Calculated properties

| Formula | Space group | System | Method | Remark | Result |
|---|---|---|---|---|---|
| TaFeSi | Pnma | W substituting for Ta, 1 in 8 | r2SCAN+SOC | - | density of states within about 0.4 eV of the Fermi level 0.627 states/eV per atom |
| double perovskite Ba2ScSbO6 | - | Sn-on-Sb substitution, on 1 of 4 sublattice sites | WC | doubtful: it includes the strain energy of another functional's geometry | substitution energy 1.0 eV |
| TaW2SnS8 | - | Se substituting for S (next to 3 W) in a sheet, 1 in 32 | r2SCAN meta-GGA | - | density of states within about 0.4 eV of the Fermi level 0.273 states/eV per atom |
| tetragonal Ca5AuZn4 | P4/mmm | - | DFT (PBEsol) | - | density of states within about 0.4 eV of the Fermi level 0.660 states/eV per atom |
| Ga2TeS | C2/m | sheet, 1 layer | HISS | - | electron affinity 3.8 eV |
| tetragonal Co4ZnGa3 | P4/mmm | neutral vacancy on the Zn sublattice, periodic cell with 32 atoms | DFT (PBEsol) | doubtful: the average over energy may be far from the value at the Fermi level itself, and can even change the other way | density of states within about 0.4 eV of the Fermi level 0.773 states/eV per atom |
| monoclinic MgGa5 | C2/m | neutral B interstitial, in the magnesium-rich limit, using a cell of 36 atoms | r2SCAN+rVV10 | - | defect formation energy 1.3 eV |
| hexagonal SrPd2Ga | P63/mmc | - | r2SCAN meta-GGA | - | lattice constant a 4.376 Å; lattice constant c 10.53 Å |
| Ti4Rh3Co | P4/mmm | Zr substituting for Ti (13-fold site), 1 in 16 | DFT (PBEsol) | - | substitution energy 0.4 eV |
| monoclinic In2Te | C2/m | (001) surface, 12.4-Å-thick slab | DFT (PBEsol) | doubtful: the cells may differ in a second way, such as a distortion that only some of them made, so their differences needn't come from the stated change | surface energy 0.1 J/m² |
| trigonal Ti10Sn7 | P-31m | Mo-on-Ti substitution (14-fold site), on 1 of 20 sublattice sites | r2SCAN meta-GGA | - | density of states within about 0.4 eV of the Fermi level 0.763 states/eV per atom |
| orthorhombic Sn7ZnO8 | Amm2 | neutral vacancy on the Sn sublattice (site 5 of 5), periodic cell with 32 atoms | r2SCAN+D3(BJ) | - | mean outward shift of the defect site's first shell of neighbours 0.163 Å; largest shift of a host atom 0.237 Å |